Within PBEsol (partly with r2SCAN force constants) + T-matrix and Boltzmann transport, interstitial As (Asᵢ) in wurtzite beryllium oxide (#186) (+3 charge state, 1 × 10²⁰ defects per cm³, excluding scattering by free carriers, isotropic average) (remark: the same calculation in r2SCAN missed its lab check on dopants that give free carriers; the defect's scattering is probably a little low) is found to have a lattice thermal conductivity (T = 300 K, boundary mean free path Λ_b = 20 nm) of 32.4 W/m-K, a lattice thermal conductivity (T = 300 K, boundary mean free path Λ_b = 100 nm) of 54.2 W/m-K and a lattice thermal conductivity (T = 300 K, boundary mean free path Λ_b = 1000 nm) of 73.5 W/m-K.

HBr on Ge(111) terminated by one H atom per surface Ge atom (not dissociated, surface concentration 0.80E14 cm-2) was studied in ωB97M-V//r2SCAN+rVV10 (remark: not checked against measurements), where its E_slab+ads − E_slab − E_ads,free equals -0.13 eV.

Nb/Ni(100), single adatom at a close-packed step was studied in transition-state theory on r2SCAN+rVV10 with RPBE's prefactor (remark: this method missed its lab check on barriers; the adatom is metastable, as it's lower once it enters or rearranges the surface), where its Γ_edge per path for hops along the step foot at 25 °C equals 83000 s⁻¹, its Γ_edge per path for hops along the step foot at 100 °C equals 2.8e+06 s⁻¹, its Γ_edge per path for hops along the step foot at 250 °C equals 1.5e+08 s⁻¹ and its Γ_edge per path for hops along the step foot at 400 °C equals 1.4e+09 s⁻¹.

A surface Co atom (bonded to 9 Co, and to Mo of the adsorbate; level with the adsorbate-free surface's top heavy atom; one of 2 alike) beside the adsorbed product of the step MoCl3* → MoCl2* + Cl* (earlier: MoCl5 dissociates at its bond to Cl, then the fragment gives Cl to the face) on uncovered (0001) face of cobalt (surface coverage 1.19 nm⁻²) was studied in PBEsol ΔSCF on r2SCAN+rVV10 geometries (remark: its lab check passed, but had no case like this; the product may have lower forms; about the mean of a spin-split line), where its ΔBE(Co 2p3/2) vs. the substrate peak equals 0.32 eV.